Computed values

DFT (PBEsol) run on rock-salt tin selenide, chromium substituting for tin, 1 in 16 finished: net spin moment of the cell = 4 μB, largest spin moment on one atom = 3.685 μB
HISS run on monoclinic HfNb3C2N2(010) slab [Cm], 4.6 Å film finished: computed band gap = 0.0 eV
DFT (PBEsol) run on rhombohedral CdInPSe(11-20) slab [R3m], 8.4 Å film finished: surface energy = 0.5 J/m2
M06-SX run on monoclinic PtSeO3 [P21/m] finished: computed band gap = 4.0 eV
HISS run on monoclinic MgSiPAs(010) slab [Cc], 16.5 Å film (remark: doubtful: it includes the strain energy of another functional's geometry) finished: surface energy = 0.9 J/m2
DFT (PBEsol) run on hexagonal Y4SnN2S [P-6m2], neutral vacant nitrogen site, 32-atom cell finished: density of states within about 0.4 eV of the Fermi level = 0.388 states/eV per atom
r2SCAN+SOC run on A15 V3As, titanium substituting for vanadium, 1 in 24 (remark: doubtful: it includes the strain energy of another functional's geometry) finished: substitution energy = 0.2 eV
DFT (r2SCAN) run on tetragonal Ta2VPd9 [P4/mmm], neutral palladium-on-tantalum antisite, 24-atom cell (remark: not the ground state) finished: density of states within about 0.4 eV of the Fermi level = 0.441 states/eV per atom, spin polarisation near the Fermi level = 42.89 %, net spin moment of the cell = 3.732 μB, largest spin moment on one atom = 1.986 μB
DFT-LDA run on tetragonal MgBi2O6(001) slab [P42/mnm], 4.9 Å film (remark: doubtful: it includes the strain energy of another functional's geometry) finished: surface energy = 2.1 J/m2
DFT (PBEsol) run on tetragonal Ti3Ru2Pt(101) slab [P4/mmm], 5.9 Å film finished: density of states within about 0.2 eV of the Fermi level = 0.957 states/eV per atom
DFT (PBEsol) run on monoclinic TiPd2Au4 [C2/m] finished: density of states within about 0.4 eV of the Fermi level = 0.504 states/eV per atom
HSE06+D3(BJ) run on monoclinic niobium disulfide (NbS2) [Cm] finished: density of states within about 0.4 eV of the Fermi level = 0.596 states/eV per atom
hybrid DFT (HSE06) run on HfMnIrRh [F-43m] (remark: doubtful: it includes the strain energy of another functional's geometry) finished: energy of formation = -1.0 eV/atom
DFT (r2SCAN) run on PdSe2 [Pa-3] finished: lattice constant a = 6.237 Å
hybrid DFT (HSE06) run on tetragonal WRh2Cu [I4/mmm] (remark: doubtful: it includes the strain energy of another functional's geometry) finished: energy of formation = -0.2 eV/atom
DFT (PBEsol) run on orthorhombic silica (SiO2) [P212121] finished: hole mass (harmonic mean over directions) = 1.786 m_e
OFR2 run on hexagonal LaScMn6Rh6P8 [P-6m2] finished: net moment = 0.3 μB/atom
hybrid DFT (HSE06) run on tetragonal BaMg2Ge2 [I4/mmm], tin substituting for magnesium, 1 in 10 finished: substitution energy = 0.9 eV
DFT (r2SCAN) run on tetragonal HgZnSn2Sb4 [I-4] finished: lattice constant a = 6.428 Å, lattice constant c = 12.85 Å
DD-r2SCANH run on orthorhombic alumina (Al2O3) [Pbcn], lead substituting for aluminum, 1 in 16 finished: computed widest gap near the Fermi level = 3.083 eV, computed gap between filled and empty levels = 2.528 eV, net spin moment of the cell = 1 μB; vs measured: undoped Al2O3 (α, R-3c): band gap = 8.8 eV (300 K)
hybrid DFT (HSE06) run on AgAlSTe [I212121] finished: energy of formation = -0.7 eV/atom
r2SCAN+rVV10 run on SrMnF6 [R-3m], (11-20) surface, 10.7 Å film finished: net moment = 0.4 μB/atom
HISS run on Mg2NiO3 [P-3m1], (11-20) surface, 7.5 Å film finished: net moment = 0.3 μB/atom
vdW-DF2 run on tetragonal LaTiSi [P4/nmm] finished: density of states within about 0.4 eV of the Fermi level = 1.252 states/eV per atom